Computed values

rhombohedral Ir(0001) (R-3m, no. 166) (13.3 Å film) was studied in GGA-PBEsol, where its WF equals 5.6 eV. As measured, Ir (Fm-3m) has a work function of 5.67 eV (one particular crystal face).
Within GGA-PBEsol, tetragonal YLa4Se5(1 1 0) (I4/mmm, no. 139) (8.9 Å film) is found to have a WF of 2.4 eV.
Within HSE06, hexagonal ordered Hf2In0.5Ga0.5N(11-20) (P-6m2, no. 187) (6.4 Å film) is found to have a WF of 3.4 eV.
monoclinic Sn5GeSe6(0 1 0) (C2/m, no. 12) (6.2 Å film) was studied in BEEF-vdW, where its WF equals 4.4 eV.
tetragonal Ni4TiP2(0 0 1) (P42/mnm, no. 136) (8.8 Å film) was studied in LDA, where its WF equals 4.9 eV.
Within HLE17, hexagonal Al3Zn4(0001) (P63/m, no. 176) (9.2 Å film) is found to have a WF of 4.5 eV.
Within LDA, hexagonal GaPd2La(10-10) (P63/mmc, no. 194) (11.4 Å film) is found to have a WF of 3.7 eV.
Within r²SCAN, the (110) surface of Sr2CaMg3 (P4/mmm) (8.6 Å film) is found to have a WF of 3.0 eV.
Within HISS, hexagonal Al3PdIr2Zr3(10-10) (P-62m, no. 189) (12.3 Å film) is found to have a WF of 4.0 eV.
orthorhombic Pt2B(0 1 0) (Fddd, no. 70) (6.4 Å film) was studied in MS1, where its WF equals 5.4 eV.
rhombohedral Ni7Mo6(10-11) (R-3m, no. 166) (4.0 Å film) was studied in r²SCAN, where its WF equals 4.4 eV.
trigonal In2AuPd(10-10) (P-3m1, no. 164) (7.3 Å film) was studied in r2SCAN+SOC, where its WF equals 3.9 eV.
trigonal AgIr2Mg6(0001) (P-3m1, no. 164) (8.5 Å film) was studied in TASK, where its WF equals 2.9 eV.
hexagonal PtGdP(11-20) (P-6m2, no. 187) (10.3 Å film) was studied in HSE06, where its WF equals 4.0 eV.
The (11-20) surface of Sc2InSe (P63/mmc) (9.1 Å film) was studied in r2SCAN+SOC, where its WF equals 3.1 eV.
Within r²SCAN, monoclinic Sn4AgAuNi2(0 1 0) (C2/m, no. 12) (6.1 Å film) is found to have a WF of 4.3 eV.
Within GGA-PBEsol, the (010) surface of Ir5Pt (Cmmm) (11.6 Å film) is found to have a WF of 5.7 eV.
The (110) surface of MnRuCoSn (F-43m) (6.4 Å film) was studied in GGA-PBEsol, where its WF equals 4.5 eV.
Within HSE06, rhombohedral HfSc2Mg(10-10) (R-3m, no. 166) (3.7 Å film) (remark: doubtful: a label or description may not fit the structure that was computed) is found to have a WF of 3.5 eV.
tetragonal SnNbTa(1 0 0) (I4mm, no. 107) (8.8 Å film) was studied in LDA, where its WF equals 4.2 eV.
orthorhombic Sc5SbSe4(1 0 0) (Immm, no. 71) (11.0 Å film) was studied in r2SCAN+SOC, where its WF equals 3.3 eV.
tetragonal MnTiSb(0 0 1) (P4/nmm, no. 129) (12.1 Å film) was studied in r²SCAN, where its WF equals 3.5 eV.
A (101)-oriented slab of Ca4Sr3 (about 9 Å thick ({710} on the underlying cubic axes), with Ba for the outermost Ca) was studied in r²SCAN, where its WF equals 2.4 eV.
tetragonal BiSc3Te2(1 1 0) (I4/mmm, no. 139) (5.8 Å film) was studied in HSE06, where its WF equals 3.7 eV.